DFT results

Mo [Im-3m], jump of one solute Pd atom into a neighboring Mo vacancy, 2.73 Å jump with fractional vector 0.5, 0.5, 0.5 by RPBE + a wind-force scattering model (remark: the same calculation in r2SCAN missed its lab check; its sign is often wrong in transition metals) => electromigration wind-force coefficient K, Z*_wind × ρ, with j parallel to the jump vector (negative = force in the direction of electron flow) -138 μΩ-cm